HSE06 hybrid DFT predicts that Mn₅Ni (space group P6̄2m, #189) has an electronic density of states near the Fermi level (within about 0.2 eV) of 0.643 states/eV per atom. r2SCAN meta-GGA gives SrGaBi₂ (space group P4/mmm, #123) an electronic density of states near the Fermi level (within about 0.2 eV) of 0.344 states/eV per atom and a mean carrier speed at the Fermi energy of 8.996 10⁵ m/s. GGA-PBEsol predicts that MgTiCdGa (space group Pmmm, #47) ((010)-plane biaxial strain: -1.5%) has an electronic density of states near the Fermi level (within about 0.2 eV) of 0.481 states/eV per atom, a mean carrier speed at the Fermi energy of 4.209 10⁵ m/s, a ΔE vs. the undeformed cell of 4.640 meV per atom and an average in-plane normal stress (+ tensile, − compressive) of -2.684 GPa. GGA-PBEsol predicts that Zr₂Ti₂B₃ (space group C2/m, #12) (at the lattice parameters of Zr₂Ti₂C₃) has an electronic density of states near the Fermi level (within about 0.2 eV) of 0.765 states/eV per atom. r2SCAN meta-GGA gives Cr₃Co₄ (space group I4/mmm, #139) an electronic density of states near the Fermi level (within about 0.2 eV) of 1.074 states/eV per atom, a spin polarization near the Fermi level of 18.93 % and a highest spin moment of any atom of 1.892 μB. GGA-PBEsol gives Co3Ir2Si5 (space group C2/m) an electronic density of states near the Fermi level (within about 0.2 eV) of 0.504 states/eV per atom. vdW-DF3-opt2 predicts that Si2S3Se (space group Fmm2) (at 12 GPa) has an electronic density of states near the Fermi level (within about 0.2 eV) of 0.370 states/eV per atom. GGA-PBEsol predicts that InAlPSb (space group P3m1, #156) has an electronic density of states near the Fermi level (within about 0.2 eV) of 0.094 states/eV per atom, a GH of 25.63 GPa, an E_VRH of 66.73 GPa, an elastic constant C11 of 88.99 GPa, an elastic constant C12 of 40.26 GPa and an elastic constant C13 of 32.28 GPa. WC predicts that WC (space group P6₃/mmc, #194) has an electronic density of states near the Fermi level (within about 0.2 eV) of 0.288 states/eV per atom. GGA-PBEsol gives BaZnGa₂Cd (space group I4̄m2, #119) an electronic density of states near the Fermi level (within about 0.2 eV) of 0.408 states/eV per atom. r2SCAN meta-GGA predicts that TiTaNiSi₃ (space group Amm2, #38) has an electronic density of states near the Fermi level (within about 0.2 eV) of 0.538 states/eV per atom. r2SCAN meta-GGA gives WMoIrRh (space group Pmmm, #47) an electronic density of states near the Fermi level (within about 0.2 eV) of 0.425 states/eV per atom, a mean carrier speed at the Fermi energy of 7.624 10⁵ m/s, a GH of 180.3 GPa, an E_VRH of 456.6 GPa, a polycrystalline Poisson's ratio ν (Hill average) of 0.266 and a longitudinal sound speed in the polycrystalline material of 5.898 km/s. DFT-LDA predicts that rock-salt InTe has an electronic density of states near the Fermi level (within about 0.2 eV) of 0.441 states/eV per atom and a mean carrier speed at the Fermi energy of 10.53 10⁵ m/s. AM05 predicts that CrNi₂Te₄ (space group C2/m, #12) has an electronic density of states near the Fermi level (within about 0.2 eV) of 0.659 states/eV per atom, a spin polarization near the Fermi level of 1.24 % and a highest spin moment of any atom of 2.566 μB. WC predicts that Co5Ni2 (space group C2/m) has an electronic density of states near the Fermi level (within about 0.2 eV) of 0.988 states/eV per atom, a spin polarization near the Fermi level of -70.09 % and a highest spin moment of any atom of 1.630 μB. DFT-LDA predicts that Ti₂ZrCo₃ (space group P4/mmm, #123) has an electronic density of states near the Fermi level (within about 0.2 eV) of 0.832 states/eV per atom, a GH of 58.87 GPa, an E_VRH of 160.6 GPa, an elastic constant C11 of 270.3 GPa, an elastic constant C12 of 182.9 GPa and an elastic constant C13 of 134.1 GPa. GGA-PBEsol gives PdAu3Ga6 (space group P3m1) an electronic density of states near the Fermi level (within about 0.2 eV) of 0.319 states/eV per atom. vdW-DF-cx predicts that Co₂Ga₃ (space group P3̄m1, #164) (-1% [0001] uniaxial strain) has an electronic density of states near the Fermi level (within about 0.2 eV) of 0.828 states/eV per atom. r2SCAN meta-GGA predicts that MgCu₂WN₄ (space group I4̄2m, #121) has an electronic density of states near the Fermi level (within about 0.2 eV) of 0.646 states/eV per atom. r²SCAN+D4 gives CdO (space group Fm3̄m, #225) (+1.6% equibiaxial strain in (001), other strain components zero) an electronic density of states near the Fermi level (within about 0.2 eV) of 0.071 states/eV per atom. r2SCAN meta-GGA gives ZnSi5 (space group Cmmm) an electronic density of states near the Fermi level (within about 0.2 eV) of 0.376 states/eV per atom. DFT-LDA predicts that FeCo3B4 (space group Pm) has an electronic density of states near the Fermi level (within about 0.2 eV) of 0.593 states/eV per atom, a spin polarization near the Fermi level of -42.66 % and a highest spin moment of any atom of 0.721 μB. SCAN predicts that Au₂Ge (space group Fm3̄m, #225) has an electronic density of states near the Fermi level (within about 0.2 eV) of 0.364 states/eV per atom and a mean carrier speed at the Fermi energy of 11.28 10⁵ m/s. GGA-PBEsol gives Ta5Ag3 (space group C2/m) an electronic density of states near the Fermi level (within about 0.2 eV) of 0.847 states/eV per atom.